DFT results

1. MgS (Pnma), (001) surface: r2SCAN specific surface energy 0.50 J/m²